First-principles data

rev-vdW-DF2//PBE0-D3(BJ) run on the gas-phase reaction Al(C2H5)3 → Al(C2H5)2(CH2) + CH3 (remark: not checked against measurements) finished: reaction enthalpy at 298 K = 339.4 kJ/mol
r²SCAN-D4//ωB97X-D3(BJ) run on metathesis reaction Al(CH3)2Cl + Zn(C2H5)2 → Al(C2H5)(CH3)2 + Zn(C2H5)Cl in the gas phase (remark: not checked against measurements) finished: reaction enthalpy at 298 K = 13.6 kJ/mol
CCSD(T)//PBE0-D3(BJ) run on gas-phase reaction Ga(tBu)3 → GaH(tBu)2 + Me2C=CH2 (remark: not checked against measurements) finished: reaction enthalpy at 298 K = 78.0 kJ/mol
PW6B95-D3(BJ)//ωB97X-D3(BJ) run on gas-phase ligand-transfer reaction leading from WF6 + Al(N(CH3)2)3 to W(N(CH3)2)F5 + Al(N(CH3)2)2F (remark: not checked against measurements) finished: reaction enthalpy at 298 K = -92.5 kJ/mol
r²SCAN-D4//ωB97X-D3(BJ) run on reaction of ScCl3 with Si2H6 to form Sc(SiH3)Cl2 and SiH3Cl in the gas phase (remark: not checked against measurements) finished: reaction enthalpy at 298 K = 140.6 kJ/mol
PBE0-D3(BJ)//ωB97X-D3(BJ) run on the gas-phase abstraction SiH(CH3)3 + H → Si(CH3)3 + H2 finished: reaction enthalpy at 298 K = -40.3 kJ/mol
r²SCAN-D4//PBE0-D3(BJ) run on gas-phase reaction Mn(EtCp)2 + NH3 → Mn(EtCp)(NH2) + EtCpH (remark: not checked against measurements; the functionals disagree widely; a ground state's spin is unsure) finished: reaction enthalpy at 298 K = 100.2 kJ/mol
ωB97M-V//ωB97X-D3(BJ) run on gas-phase reaction HfI4 + cyclo[OSiH2OSiH2OSiH2] → Hf(OSiH2OSiH2OSiH2I)I3, second reactant: a molecular model of a siloxane ring of three Si; surface modeled: silica (remark: not checked against measurements; the new group bends back onto the metal, which a surface may not allow; the bond is only partly broken in the product) finished: reaction enthalpy at 298 K = -25.2 kJ/mol, Gibbs energy of reaction at 100 °C and 1 bar = 31.0 kJ/mol, Gibbs energy of reaction at 200 °C and 1 bar = 47.0 kJ/mol, Gibbs energy of reaction at 300 °C and 1 bar = 62.9 kJ/mol, Gibbs energy of reaction at 400 °C and 1 bar = 78.7 kJ/mol
PBE0-D3(BJ) run on the gas-phase reaction Hdmpd → dmpd + H, Hdmpd: 2,4-dimethyl-1,3-pentadiene, dmpd: 2,4-dimethylpentadienyl (remark: not checked against measurements) finished: reaction enthalpy at 298 K = 331.7 kJ/mol, reaction entropy at 298 K and 1 bar = 101 J/(mol K)
r²SCAN-D4//ωB97X-D3(BJ) run on the gas-phase silylation SiCl(CH3)3 + SiH4 → CH3Si(CH3)2SiH3 + HCl (remark: not checked against measurements) finished: reaction enthalpy at 298 K = 118.2 kJ/mol
CCSD(T)//PBE0-D3(BJ) run on gas-phase reaction GaEt3 + H2S → GaEt2(SH) + C2H6 (remark: not checked against measurements) finished: reaction enthalpy at 298 K = -122.7 kJ/mol
RPBE//PBE0-D3(BJ) run on the gas-phase reaction SiH2Br2 → SiHBr + HBr (remark: not checked against measurements) finished: reaction enthalpy at 298 K = 239.7 kJ/mol
ωB97M(2)//PBE0-D3(BJ) run on the gas-phase reaction BMe2(OEt) → BMe2(OH) + C2H4 (remark: not checked against measurements) finished: reaction enthalpy at 298 K = 60.0 kJ/mol
PW6B95-D3(BJ)//ωB97X-D3(BJ) run on metathesis reaction NbBr5 + AlH3 → NbHBr4 + AlH2Br in the gas phase (remark: not checked against measurements) finished: reaction enthalpy at 298 K = -59.5 kJ/mol
ωB97M(2)//PBE0-D3(BJ) run on gas-phase reaction NbEt5 + H2O → NbEt4(OH) + C2H6 (remark: not checked against measurements) finished: reaction enthalpy at 298 K = -158.3 kJ/mol
CCSD(T)//PBE0-D3(BJ) run on gas-phase reaction Ru(CH2CHCHCH2)(CO)3 → Ru(CH2CHCHCH2)(CO)2 + CO (remark: the same calculation in ωB97M-V missed its lab check) finished: reaction enthalpy at 298 K = 163.7 kJ/mol